Computed values

formula & symmetry & method & remark & heat of formation [eV/atom] & measured \\
\hline
rock-salt MgSe & - & RPA@r2SCAN & - & -1.52 & formation enthalpy = -272 kJ/mol, or -1.41 eV/atom (NaCl type (B1), 298 K) \\
ScZrRuIr intermetallic & F$\bar{4}$3m & MACE-MPA-0 (machine-learned potential) & - & -0.82 & - \\
BAl$_3$P$_3$As & Pm & HSE06 & - & -0.43 & - \\
BaZn2Ni & R3m & LDA & doubtful: it includes the strain energy of another functional's geometry & -0.17 & - \\
strontium vanadium zinc fluoride SrVZnF$_6$ & P312 & PBEsol & - & -2.86 & - \\
Mg$_4$PdAu$_3$Al$_2$ intermetallic & C2 & WC & doubtful: it includes the strain energy of another functional's geometry & -0.52 & - \\
Al6As5Sb & C222 & PET-OMAD-S+D3(BJ) (machine-learned potential) & - & -0.29 & - \\
BaLaPd$_2$Ga$_2$ intermetallic & P$\bar{3}$m1 & SCAN+rVV10 & - & -0.80 & - \\
K$_2$PI$_5$ & I4mm & mBEEF & - & -0.90 & - \\
lanthanum iron antimonide La$_3$FeSb & P4mm & HSE06 & - & -0.28 & - \\
scandium vanadium boride ScV$_3$B$_8$ & P6/mmm & HSE06 & doubtful: it includes the strain energy of another functional's geometry & -0.86 & - \\
strontium copper oxide Sr$_2$CuO$_4$ & I4/mmm & HSE06 & - & -1.66 & - \\
In2HfO5 & Cmcm & HSE06 & doubtful: it includes the strain energy of another functional's geometry & -2.33 & - \\
RbSrCO$_3$F & P$\bar{6}$m2 & PBEsol & - & -2.49 & - \\
ordered Cs$_{0.5}$K$_{0.5}$AgO$_2$ & C2 & LDA & doubtful: it includes the strain energy of another functional's geometry & -0.88 & - \\
Au3AgBi2 & I4/mmm & r2SCAN+SOC & - & 0.15 & - \\